Simulation summary

PBEsol ΔSCF on r2SCAN+rVV10 geometries gives a Si atom (in C3H9Si; bonded to 3 C, and to O of the surface) of reacted SiMe3Cl (split into C3H9Si (on O) and Cl (on In)) on OH-terminated bixbyite In2O3(111) with a bridging OH density of 3.4 nm⁻² (adsorbed at a surface density of 0.56 × 10¹⁴ per cm²) (remark: its lab check passed, but had no case like this; other products may be lower) a BE(Si 2p3/2) relative to E_vac of the surface prior to adsorption (single-line experimental calibration) of 104.27 eV.
DLPNO-CCSD(T)/CBS//B3LYP-D4 plus ωB97M-V/SMD solvation predicts that the aqueous oxidation of the Si-H bond of SiH(CH3)2-H (a cluster model of hydrogen-rich SiC or SiCO) by H2O2 (+3 explicit H₂O, c(etchant) = 1 mol/L, stepwise oxidation, alternative to the most favorable path found) (remark: this method missed its lab check) has a free energy of activation ΔG_act (25 °C, max. rise from reactants or any prior minimum) of 168.2 kJ mol⁻¹.
r2SCAN predicts that selenium-doped InSb (F-43m) with a dopant concentration of 2.3×10²⁰ atoms/cm³ (1.56% of the antimony replaced) (neutral dopant superlattice, r2SCAN+rVV10 cell parameters of the undoped host) (remark: not checked against measurements) has a SOC correction to EF − EC in a rigid-band model of the pristine host at equal electron density of -0.123 eV.
DD-PBE0 gives one added water molecule (whole or as two hydroxyls) in amorphous In-Ga oxide (In:Ga = 3:1) (mean over sites beside voids, Fermi level at the conduction band minimum, against water vapour) (remark: a learned potential made the glass; not checked against measurements, and a related check on crystals missed; without dispersion) an E_f at q = 0, intact molecule of -0.24 eV.
transition-state theory with Eckart tunneling on r2SCAN-D4//ωB97X-D3(BJ) gives the gas-phase abstraction SiH(N(CH3)2)3 + CH3 → SiH(N(CH2)(CH3))(N(CH3)2)2 + CH4 a base-10 logarithm of the limiting high-pressure rate constant k∞ in cm³ molecule⁻¹ s⁻¹ at 100 °C of -15.2, a base-10 logarithm of the limiting high-pressure rate constant k∞ in cm³ molecule⁻¹ s⁻¹ at 200 °C of -14.8, a base-10 logarithm of the limiting high-pressure rate constant k∞ in cm³ molecule⁻¹ s⁻¹ at 300 °C of -14.5 and a base-10 logarithm of the limiting high-pressure rate constant k∞ in cm³ molecule⁻¹ s⁻¹ at 400 °C of -14.3.
r2SCAN ΔSCF gives an Al atom (bonded to 3 O at 1.74 to 2.04 Å and 1 N at 1.89 Å; 2.0 Å into the amorphous Al2O3 from the electrode's outer plane) in a stack of metal-insulator-metal stack (amorphous Al2O3, TaN(001) electrodes) (remark: atoms' shifts narrowly missed their lab check; one small model of the interface; the stack has a lower, rebuilt form; the oxide's binding energies are probably too high) a Fermi-level-referenced Al 2p binding energy (calibrated with one measured line) of 75.28 eV.
PBEsol gives structurally amorphous Ir45Ta30N25 (generated by melt quenching) (remark: a learned potential made the glass) a typical nearest N–N distance of 2.61 Å, a typical d(N–nearest Ta) of 2.03 Å, a typical d(N–nearest Ir) of 2.12 Å, a typical nearest Ta–Ta distance of 3.09 Å, a typical d(Ta–nearest Ir) of 2.61 Å and a typical nearest Ir–Ir distance of 2.57 Å.
r2SCAN predicts that an O atom (bonded to 1 In, 1 Ga and 1 Zn; 2.64 Å from the defect) at an O vacancy with one H 4.1 Å away (charge +1; as H on metal; the missing O was bonded to 2 Ga and 1 Zn; the metals nearest to the vacant site are Zn at 2.0 Å, Ga at 2.5 Å, Ga at 3.3 Å, In at 3.6 Å and In at 3.7 Å) in low-density a-InGaZnO4 (ρ = 4.75 g/cm³) (remark: not checked against measurements; a learned potential made the glass; includes a lasting rearrangement of the glass; without the cell's charged background, about 0.2 eV higher per unit of positive charge; with the core hole its sign may differ) has a ΔEB(O 1s, initial state) with respect to the pristine-film O average of 0.57 eV and an initial-state O 1s core-level binding energy shift relative to the same atom in the defect-free structure of -0.05 eV.
r2SCAN gives an In atom (neighbours O at 2.05, 2.07, 2.25, 2.33, 2.42 and 2.45 Å; nearest metal Ga at 3.09 Å; 3.94 Å from the defect) at an O vacancy (charge +1; the missing O was bonded to 2 In and 1 Ga; nearest metals Ga at 1.8 Å, In at 2.1 Å, In at 2.3 Å, In at 3.2 Å and Ga at 3.3 Å) in In-Ga-O in the amorphous phase (In:Ga at. ratio 2:1) (remark: a learned potential made the glass; the structure isn't a minimum in HSE06; it may ionize in a larger cell; this form is never the stable one in HSE06) a local s spin magnetization inside the PAW sphere of 0.005 electrons, a p component of the local spin magnetization in the PAW sphere of 0.000 electrons and a nd↑ − nd↓ in the atom's PAW sphere of 0.001 electrons.
HSE06 predicts that Re on C's site in C (Fd-3m) (net spin 2 μB at charge +1 and 1 μB at charge 0) (remark: such energies were too low in their lab check) has a vertical PL energy, conduction band electron captured by the defect at q = +1 of 3.71 eV, a vertical defect-to-conduction-band transition energy, initial charge 0 of 3.78 eV, a vertical photoluminescence energy for hole capture at charge 0 of 1.51 eV and a vertical photoionization energy for hole emission from charge state +1 of 1.59 eV.
r2SCAN gives a Ga atom (bonded to 5 O; 3.61 Å from the defect) at interstitial H (charge -1; as a hydroxyl; nearest metals Ga at 2.5 Å, Zn at 2.5 Å, Ga at 2.6 Å, Ga at 2.7 Å and Ga at 2.9 Å) in Ga-Zn-O in the amorphous phase (Ga:Zn at. ratio 5:1) (remark: not checked against measurements; a learned potential made the glass; metals trap two of the electrons; without the cell's charged background, about 0.2 eV higher per unit of positive charge; with the core hole its sign may differ) a ΔEB(Ga 1s, initial state) with respect to the pristine-film Ga average of 0.09 eV and an initial-state Ga 1s core-level binding energy shift relative to the same atom in the defect-free structure of -0.07 eV.
one-shot HSE06 on r2SCAN+rVV10 orbitals and geometries predicts that an isolated slab with 6 metal-atom layers built from bulk P42/nmc HfO2 in the (101) orientation (indexed on a 3.6 × 3.6 × 5.2 Å cell, with 2 H2O taken up on each face, doped with 1 Si for Hf per 45 Å² cell, dopants in the second cation layer at the face with the lower vacuum level before doping) (remark: not checked against measurements; sensitive to the arrangement of H; the k-mesh can miss a band edge) has an IP (face with the higher vacuum level prior to doping) of 7.72 eV, an E_vac − E_VBM at the face with the lower vacuum level before doping of 6.92 eV, an electron affinity at the face with the higher vacuum level before doping of 2.40 eV, an EA, face with the lower undoped vacuum level of 1.59 eV and a theoretical E_gap (counting any surface states) of 5.3 eV.
r2SCAN gives SiGe (F-43m) with V on 1.56% of the Si sites (3.7×10²⁰ cm⁻³) (ordered alloy, periodic array of neutral dopants, at the undoped r2SCAN lattice, no spin-orbit coupling) (remark: not checked against measurements) a mag. moment/dopant of 2.33 Bohr magnetons, a V magnetic moment of 2.05 Bohr magnetons and a spin moment on the atoms adjacent to V of -0.14 Bohr magnetons.
r2SCAN+rVV10 gives the band of the symmetric N-H stretch of weakly hydrogen-bonded NH2 bonded to Hf and Si (the higher in wavenumber of 2 such; one mode per cell) at the reacting site before the step N-HfCl(NH2)2* + NH3 → N-Hf(NH2)3* + HCl (earlier: HfCl4 binds at N-H and loses Cl as HCl, then NH3 replaces the grafted group's Cl with NH2, releasing HCl (twice)) on β-Si3N4(0001) with 6.0 NH2 and 6.0 NH per nm² (1.5 nm² cell) (remark: such values missed their lab check in r2SCAN+rVV10; rough for a hydrogen-bonded group) a Morse-corrected vibrational frequency of 3340 cm-1.
r2SCAN+rVV10 predicts that one H2 molecule in CaMgSi2O6 in non-crystalline form (most favorable site in one cell, center to nearest glass atom 2.62 Å before insertion, shortest contact after insertion 2.38 Å for H–O, no thermal motion) (remark: a learned potential made the glass) has a sum of the net Bader charges of the molecule's atoms of -0.01 e, a bond distance within the molecule of 0.748 Å, a maximum atomic displacement of the glass of 0.07 Å and a distortion energy of the glass matrix of 0.02 eV.
r2SCAN+rVV10 gives the reaction CH3* + H* → CH4(g) (recombinative desorption) at two bonded surface atoms (Ga-CH3 and As-H) on otherwise clean GaAs(110), strained by +1.5% in its plane (1.39 nm² cell) (remark: this method missed its lab check on barriers; a higher saddle may lie on the way) an energy barrier of 1.56 eV and a barrier for the back reaction of the adsorbed products of 1.86 eV.
r2SCAN with half a core hole predicts that an O atom (neighbours Ga at 1.87 Å (which has 4 O), Ga at 1.89 Å (4 O), In at 2.11 Å (5 O); 2.23 Å from the defect) at an O vacancy (charge 0; the missing O was bonded to 3 Ga; nearest metals Ga at 1.5 Å, Ga at 1.6 Å, Ga at 2.3 Å, In at 3.1 Å and Ga at 3.4 Å) in In-Ga-O in the amorphous phase (In:Ga at. ratio 1:5) (remark: such values missed their lab check; a learned potential made the glass) has a ΔE_onset (O K-edge XAS, relative to the same atom without the defect) of 0.07 eV and an E_centroid(with defect) − E_centroid(without defect) for the same atom's O K-edge absorption of -0.23 eV.
LAK ΔSCF on r2SCAN geometries predicts that amorphous In-Ga-Zn oxide (In:Ga:Zn = 3:2:1) (defect-free, quenched sample 3) (remark: such values missed their lab check; a learned potential made the glass) has a change in the mean O 1s − In 3d binding energy difference relative to crystalline In2O3 of 0.10 eV, a change in mean [BE(O 1s) − BE(Ga 2p)] vs. crystalline β-Ga2O3 of -0.35 eV and a change in the mean O 1s − Zn 2p binding energy difference relative to crystalline ZnO of -0.28 eV.
RPBE on r2SCAN geometries gives La migration by the vacancy mechanism in Ti2N (P42/mnm) (on Ti's site, paired with a vacancy of Ti, rich limits set by the pure elements or spontaneous vacancies, ignoring other compounds) (remark: the same calculation in r2SCAN missed its lab check; diffusion in real samples may be far faster) a Ti-rich activation energy for diffusion via equilibrium vacancies of 5.08 eV and a N-rich activation energy for diffusion via equilibrium vacancies of 3.30 eV.
r2SCAN gives lithium fluoride (LiF) (Fm-3m) (fully relaxed (110)[1-10] shear deformation) (remark: this method missed its lab check; in r2SCAN an instability sets in before the peak) a theoretical shear strength at the first true-stress peak of 7.17 GPa and a theoretical strength as a fraction of the shear modulus (τth/μ) of 0.152.
r2SCAN+rVV10 predicts that HfCp(NMe2)3 adsorbed on hydroxylated monoclinic HfO2(001), with 7.6 bridging OH per nm² (molecularly adsorbed at 0.95 per nm²) (remark: partly dissociated, with a bond stretched by over 18%; at best metastable, as a reacted form is lower in r2SCAN+rVV10) has an E_def(surface) of 1.39 eV, an adsorbate deformation energy of 3.33 eV, a ΔE_int of the deformed adsorbate and slab of -6.00 eV and an adsorption energy contribution from nonlocal vdW correlation of -1.19 eV.
r2SCAN gives P substituting for Al at the coincidence interface of NiAl(110) with N-terminated wurtzite AlN(000-1) (one solute atom per 0.93 nm², matched at 8:11 surface cells, rotated by 12.4°, AlN strained by 3.7% and -2.7%) (remark: not checked against measurements; an idealized interface, with no sites tried inside the AlN) an impurity segregation energy at the most favourable site with respect to a substitutional lattice site in bulk NiAl (negative = exothermic) of -1.16 eV.
HSE06 gives an Si vacancy containing added H near the interface of Si3N4 with the (001) face of Si (1.2 Å on the silicon side of interface no. 1) (remark: one site in one model; includes a wider rearrangement of the stack; the carrier is trapped on other atoms nearby; not checked against measurements) an E(products) − E(reactants) for passivation by atom exchange with molecular H2, with εF at silicon midgap of -1.76 eV.
r2SCAN predicts that beryllium-doped GaSb (F-43m) with a dopant concentration of 5.5×10²⁰ atoms/cm³ (3.12% of the gallium replaced) (ordered neutral dopants, r2SCAN+rVV10 lattice parameters of the pristine host, spin-orbit coupling neglected) (remark: not checked against measurements) has a number of delocalised holes introduced per dopant of 1.